Simulation summary

With MACE-MPA-0 (machine-learned potential), we obtain for a Ni-on-Fe substitution in FeIr₆Ru (space group P4/mmm) (1 of 4 replaced) a ΔE_sub of 0.27 eV.